Simulation summary

Formula & Space group & Case & Functional & Remark & Top optical phonon [cm-1] \\
\hline
cubic AsMgZr₃ & Pm3̄m & - & r2SCAN meta-GGA & without LO-TO splitting & 385 \\
Ba2SeH2 & I4/mmm & +1% biaxial strain in the (100) plane, other dimensions held & DFT (PBEsol) & without LO-TO splitting & 839 \\